Computed values

r2SCAN-D4//ωB97X-D3(BJ) run on gas-phase oxidative addition CoCp(CO) + H2O → CoHCp(OH)(CO) (remark: the same calculation in ωB97M-V missed its lab check on transition metals' reaction enthalpies) finished: ΔH of reaction at 298 K = 6.0 kJ mol⁻¹
CCSD(T)//PBE0-D3(BJ) run on gas-phase reaction AlCl2(NMe2) → AlHCl2 + MeN=CH2 (remark: not checked against measurements) finished: enthalpy change of the reaction at 298 K = 182.0 kJ mol⁻¹
ωB97M(2)//PBE0-D3(BJ) run on gas-phase reaction ScEt3 + NH3 → ScEt2(NH2) + C2H6 (remark: not checked against measurements) finished: enthalpy change of the reaction at 298 K = -126.0 kJ mol⁻¹
r2SCAN-D4//ωB97X-D3(BJ) run on the gas-phase protolysis SiH(CH3)3 + HCl → SiHCl(CH3)2 + CH4 finished: ΔH of reaction at 298 K = -111.1 kJ mol⁻¹
ωB97M-V//PBE0-D3(BJ) run on gas-phase reaction TiCpCl3 → TiCpCl2 + Cl (remark: not checked against measurements) finished: molar reaction enthalpy at 298 K = 330.2 kJ mol⁻¹
r2SCAN+rVV10//PBE0-D3(BJ) run on gas-phase reaction Al(C2H5)2(CH3O) → AlH(C2H5)(CH3O) + C2H4 (remark: the same calculation in ωB97M-V missed its lab check) finished: molar reaction enthalpy at 298 K = 127.9 kJ mol⁻¹
ωB97M-V//PBE0-D3(BJ) run on gas-phase reaction AlCl2(NHiPr) → AlCl2(NH2) + propene (remark: not checked against measurements) finished: enthalpy change of the reaction at 298 K = 64.0 kJ mol⁻¹, reaction Gibbs free energy at 298 K and 1 bar = 11 kJ mol⁻¹, reaction Gibbs free energy at 500 K and 1 bar = -27 kJ mol⁻¹, reaction Gibbs free energy at 700 K and 1 bar = -66 kJ mol⁻¹
PBE0-D3(BJ) run on gas-phase reaction Pd(iPr-amd)2 + H2O → Pd(OH)(iPr-amd) + HiPr-amd, iPr-amd: N,N'-diisopropylacetamidinato (remark: not checked against measurements) finished: enthalpy change of the reaction at 298 K = 110.8 kJ mol⁻¹, ΔS_rxn at 298 K and 1 bar = 72 J/(mol K)
PW6B95-D3(BJ)//ωB97X-D3(BJ) run on the gas-phase abstraction NbH3Cp2 + H → NbH2Cp2 + H2 (remark: the same calculation in ωB97M-V missed its lab check on transition metals' reaction enthalpies) finished: ΔH of reaction at 298 K = -177.6 kJ mol⁻¹
CCSD(T)//PBE0-D3(BJ) run on gas-phase reaction Rh(iPr-amd)(chd) + H2 → RhH(chd) + HiPr-amd, chd: 1,3-cyclohexadiene, iPr-amd: N,N'-diisopropylacetamidinato (remark: not checked against measurements) finished: enthalpy change of the reaction at 298 K = 167.6 kJ mol⁻¹
r2SCAN-D4//ωB97X-D3(BJ) run on TaI5 + CH3 → TaI4 + CH3I (abstraction, gas phase) (remark: the same calculation in ωB97M-V missed its lab check on transition metals' reaction enthalpies; strong spin-orbit coupling is left out) finished: ΔH of reaction at 298 K = -39.4 kJ mol⁻¹
r2SCAN-D4//PBE0-D3(BJ) run on the gas-phase reaction Al(CH3)BrCl → AlCl + CH3Br (remark: not checked against measurements) finished: molar reaction enthalpy at 298 K = 304.9 kJ mol⁻¹
RPBE//PBE0-D3(BJ) run on gas-phase reaction ZnBr2 → ZnBr + Br finished: molar reaction enthalpy at 298 K = 336.7 kJ mol⁻¹
ωB97M-V//PBE0-D3(BJ) run on gas-phase reaction SbF3 + H2O → SbF2(OH) + HF (remark: not checked against measurements) finished: enthalpy change of the reaction at 298 K = 27.3 kJ mol⁻¹, reaction Gibbs free energy at 298 K and 1 bar = 27 kJ mol⁻¹, reaction Gibbs free energy at 500 K and 1 bar = 26 kJ mol⁻¹, reaction Gibbs free energy at 700 K and 1 bar = 24 kJ mol⁻¹
r2SCAN-D4//PBE0-D3(BJ) run on gas-phase reaction Y(NMe2)3 + H2O → Y(NMe2)2(OH) + HNMe2 (remark: not checked against measurements) finished: enthalpy change of the reaction at 298 K = -75.2 kJ mol⁻¹
PBE0-D3(BJ)//ωB97X-D3(BJ) run on the gas-phase silylation Ir(EtCp)(cod) + SiH4 → Ir(SiH3)(cod) + EtCpH, EtCpH: 1-ethylcyclopentadiene, cod: 1,5-cyclooctadiene (remark: not checked against measurements) finished: ΔH of reaction at 298 K = 196.3 kJ mol⁻¹
PBE0-D3(BJ) run on gas-phase reaction Pt(PF3)4 → Pt(PF3)3 + PF3 (remark: not checked against measurements) finished: molar reaction enthalpy at 298 K = 123.1 kJ mol⁻¹, ΔS_rxn (298 K, 1 bar) = 226 J/(mol K)
optB88-vdW//PBE0-D3(BJ) run on gas-phase reaction Al(CH3)2Cp → Al(cyclo[CCHCHCHCH])(CH3) + CH4 (remark: not checked against measurements) finished: molar reaction enthalpy at 298 K = 198.6 kJ mol⁻¹
rev-vdW-DF2//PBE0-D3(BJ) run on gas-phase reaction CH3CH(CH3)NH2 → CH3CHNH2 + CH3 finished: molar reaction enthalpy at 298 K = 330.9 kJ mol⁻¹
r2SCAN-D4//ωB97X-D3(BJ) run on the gas-phase ligand exchange NbCl5 + Si2H6 → NbHCl4 + SiH3SiH2Cl (remark: not checked against measurements) finished: ΔH of reaction at 298 K = 28.1 kJ mol⁻¹
ωB97M(2)//PBE0-D3(BJ) run on gas-phase reaction Al(NiPr2)3 → Al(NHiPr)(NiPr2)2 + propene (remark: not checked against measurements) finished: enthalpy change of the reaction at 298 K = 37.4 kJ mol⁻¹
PBE0-D3(BJ)//ωB97X-D3(BJ) run on gas-phase abstraction Cu(iPr-amd) + Cl → Cu(CH3CH(CH2)NC(CH3)NCH(CH3)CH3) + HCl, iPr-amd: N,N'-diisopropylacetamidinate (remark: the same calculation in ωB97M-V missed its lab check on transition metals' reaction enthalpies) finished: ΔH of reaction at 298 K = -47.8 kJ mol⁻¹
r2SCAN+rVV10//PBE0-D3(BJ) run on gas-phase reaction SiFI3 → SiFI2 + I finished: molar reaction enthalpy at 298 K = 276.2 kJ mol⁻¹
r2SCAN-D4//ωB97X-D3(BJ) run on metathesis reaction RuCl2(CO)3 + Si2H6 → RuHCl(CO)3 + SiH3SiH2Cl in the gas phase (remark: not checked against measurements) finished: ΔH of reaction at 298 K = -60.0 kJ mol⁻¹